crystal & functional & shortest bond from adsorbate Ru to surface Al [Å] & shortest bond from adsorbate Ru to surface Ru [Å] & shortest bond from adsorbate C to surface Al [Å] & longest Ru-C bond length within the adsorbate [Å] & longest C-C bond length within the adsorbate [Å] \\
\hline
Ru(cyclo[CCHCHCHCH])Cp adsorbed on Al-terminated RuAl(100) & rev-vdW-DF2 & 2.60 & 3.11 & 2.04 & 2.25 & 1.45 \\